DFT results

initially unpassivated GaN(10-10) with hydrogen adsorbed to an areal density of 8.1 atoms/nm², removal of one surface atom as NH3(g), 0.99 nm² cell by RPBE//r2SCAN+rVV10 (remark: not checked against measurements; an upper bound) => lowest removal energy found among the sites, with any ligands supplied by the surface 2.52 eV
initially bare Au(100), after adsorbing 11.9 F per nm², removal of one surface atom as AuF2(g), 1.34 nm² cell by rev-vdW-DF2//r2SCAN+rVV10 (remark: not checked against measurements; a rebuilt layer, which a real surface needn't reach; an upper bound) => lowest removal energy found among the sites, with any ligands supplied by the surface 2.26 eV
restructured fluorinated (10-10)-oriented wurtzite ZnO surface with F, after exchanging 0.7 × 10¹⁴ O atoms/cm² for 2 F apiece, removal of one surface atom as ZnF2(g), 1.34 nm² cell by RPBE//r2SCAN+rVV10 (remark: not checked against measurements; an upper bound) => lowest removal energy found among the sites, with any ligands supplied by the surface 2.07 eV
diamond(100)-(2×1), with one H on each dimer atom, after replacing 7.9 H per nm² by Br, removal of one surface atom as CBr2(g), 1.01 nm² cell by r2SCAN+rVV10 (remark: not checked against measurements; an upper bound) => lowest removal energy found among the sites, with any ligands supplied by the surface 8.42 eV
monolayer MoS2, after replacing 2.9 S per nm² by 2 O each, removal of one surface atom as SO(g), 1.40 nm² cell by HSE06//r2SCAN+rVV10 (remark: not checked against measurements; a rebuilt layer, which a real surface needn't reach; an upper bound; this coverage is unstable against its neighbours, or a lower structure was missed) => lowest removal energy found among the sites, with any ligands supplied by the surface 1.55 eV
initially unpassivated GaAs(110) with chlorine adsorbed to an areal density of 11.8 atoms/nm², removal of one surface atom as AsCl3(g), 1.35 nm² cell by r2SCAN+rVV10 (remark: not checked against measurements; a rebuilt layer, which a real surface needn't reach; an upper bound) => lowest removal energy found among the sites, with any ligands supplied by the surface 2.93 eV
H-terminated Ge(111) (one H per top Ge atom) with 4.8 H per nm² additionally adsorbed, removal of one surface atom as GeH3(g), 1.25 nm² cell by rev-vdW-DF2//r2SCAN+rVV10 (remark: not checked against measurements; a rebuilt layer, which a real surface needn't reach; an upper bound) => lowest removal energy found among the sites, with any ligands supplied by the surface 2.59 eV
amorphous Si2N2O with 1.7 NH2, 3.4 OH and 3.4 NH per nm², after adsorbing 3.4 HCl per nm², removal of one surface atom as H2O(g), 1.18 nm² cell by rev-vdW-DF2//r2SCAN+rVV10 (remark: not checked against measurements; a rebuilt layer, which a real surface needn't reach; an upper bound; one patch of a glass that a learned potential made; the starting surface has a lower form) => lowest removal energy found among the sites, with any ligands supplied by the surface 1.34 eV
initially unpassivated ZrN(100) with oxygen adsorbed to an areal density of 19.1 atoms/nm², removal of one surface atom as Zr(g), 0.84 nm² cell by RPBE//r2SCAN+rVV10 (remark: not checked against measurements; a rebuilt layer, which a real surface needn't reach; an upper bound; the slab may be too thin) => lowest removal energy found among the sites, with any ligands supplied by the surface 11.89 eV
initially clean amorphous HfO2 after adsorption of 10.0 HCl/nm², removal of one surface atom as H2O(g), 1.20 nm² cell by RPBE//r2SCAN+rVV10 (remark: not checked against measurements; a rebuilt layer, which a real surface needn't reach; an upper bound; one patch of a glass that a learned potential made) => lowest removal energy found among the sites, with any ligands supplied by the surface 0.42 eV
rearranged form of hydroxylated tetragonal SrTiO3(001), SrO-ended, with OH that bridge two Sr and lattice OH, after adsorbing 1.7 HCl per nm², removal of one surface atom as H2O(g), 1.21 nm² cell by RPBE//r2SCAN+rVV10 (remark: not checked against measurements; a rebuilt layer, which a real surface needn't reach; an upper bound) => lowest removal energy found among the sites, with any ligands supplied by the surface 0.48 eV
F-covered W(100) at a coverage of 7.5 F atoms/nm², starting from the clean surface, removal of one surface atom as WF(g), 0.80 nm² cell by r2SCAN+rVV10 (remark: not checked against measurements; an upper bound; r2SCAN+rVV10's magnetism here may be an artefact) => lowest removal energy found among the sites, with any ligands supplied by the surface 8.54 eV
Cl-covered buckled-dimer Si0.5Ge0.5(100)-p(2×2) (4.9 Cl per nm², starting from the bare surface), removal of one surface atom as SiCl(g), 1.23 nm² cell by rev-vdW-DF2//r2SCAN+rVV10 (remark: not checked against measurements; an upper bound; one random arrangement of the alloy) => lowest removal energy found among the sites, with any ligands supplied by the surface 4.31 eV
initially bare Si(100), with buckled dimers (p(2×2)), after adsorbing 0.8 S per nm², removal of one surface atom as SiS(g), 1.18 nm² cell by HSE06//r2SCAN+rVV10 (remark: not checked against measurements; an upper bound) => lowest removal energy found among the sites, with any ligands supplied by the surface 4.77 eV
initially bare Nb(110), after adsorbing 1.1 F per nm², removal of one surface atom as Nb(g), 0.92 nm² cell by r2SCAN+rVV10 (remark: not checked against measurements; an upper bound) => lowest removal energy found among the sites, with any ligands supplied by the surface 7.83 eV
F- and NH-bearing amorphous Si3N4, restructured, with 0.9 HF/nm² adsorbed, removal of one surface atom as NH3(g), 1.16 nm² cell by rev-vdW-DF2//r2SCAN+rVV10 (remark: not checked against measurements; a rebuilt layer, which a real surface needn't reach; an upper bound; one patch of a glass that a learned potential made) => lowest removal energy found among the sites, with any ligands supplied by the surface 4.47 eV